Within N12-SX, the (100) surface of NaIBr3 (space group P-1) (11.1 Å film) is found to have a calculated smallest direct gap of 2.431 eV. Within SG4, Sr2ZrSnO6 (space group P21/c) is found to have a CBM effective mass of 0.57 mₑ. ordered SrSnSe1.5S0.5 (space group Cm) was studied in r2SCAN, where its hole conductivity effective mass (directional harmonic mean) equals 0.124 mₑ and its mixing enthalpy with respect to Cm SrSnS2 and Cm SrSnSe2 equals -2.960 meV/atom. A (10-10)-oriented surface of Sc3Pt2 (space group P-3m1) (11.8 Å slab) was studied in r2SCAN, where its density of states within about 0.2 eV of the Fermi energy equals 0.737 states/eV per atom.